Calculated properties

With r2SCAN, we obtain for Rb4IrO4 (space group I4/m) (remark: not the ground state) a length of lattice vector a of 8.175 Å and a unit-cell parameter c of 5.630 Å.
With PBEsol, we obtain for zinc substituting for aluminum in In2AlSb3 (space group P1) (1 in every 6 substituted) a length of lattice vector a of 4.312 Å, a cell length b of 4.307 Å, a unit-cell parameter c of 8.481 Å, an average distance from the dopant site to its 5 nearest neighbors of 2.861 Å and a change in cell volume per atom of -0.335 %.
With r2SCAN+rVV10, we obtain for MoSn4S10 (space group C2/m) a length of lattice vector a of 6.321 Å, a cell length b of 18.30 Å, a unit-cell parameter c of 5.820 Å, a crystal density of 4.397 g/cm^3, a mean nearest-neighbour (NN) spacing of 2.519 Å and a cell angle beta (conventional cell) of 90.05 deg.
Calculations on Pt substituting for Ru (site 4 of 4) in Ru7Ni3 (space group P-6m2) (4.76% Pt) with PBEsol yield a length of lattice vector a of 2.665 Å, a unit-cell parameter c of 20.60 Å, an average distance from the dopant site to its 12 nearest neighbors of 2.672 Å and a change in cell volume per atom of 0.482 %.
Calculations on 1T-NbSe2 (space group P-3m1) with r2SCAN+rVV10 yield a length of lattice vector a of 3.489 Å and a unit-cell parameter c of 6.281 Å. Experiment gives it a = 3.53, c = 6.29 Å (1T).
Calculations on chlorine substituting for selenium (site 2 of 2) in Y8GaSe4S3 (space group R-3m) (1 in every 8 substituted) with r2SCAN yield a length of lattice vector a of 8.007 Å, a unit-cell parameter c of 20.01 Å, an average distance from the dopant site to its 6 nearest neighbors of 3.012 Å and a change in cell volume per atom of -0.253 %.
With HSE06, we obtain for ordered Ba0.5Ca0.5Te2 (space group P4/nbm) a length of lattice vector a of 7.015 Å, a unit-cell parameter c of 8.539 Å, a crystal density of 5.435 g/cm^3, a mean nearest-neighbour (NN) spacing of 3.001 Å and a minimum distance between any two atoms of 2.775 Å.
With r2SCAN, we obtain for germanium substituting for aluminum in InGa3Al2N6 (space group C222) (1 in every 4 substituted) a length of lattice vector a of 4.560 Å, a cell length b of 13.70 Å, a unit-cell parameter c of 4.569 Å, an average distance from the dopant site to its 4 nearest neighbors of 1.919 Å and a change in cell volume per atom of 1.869 %.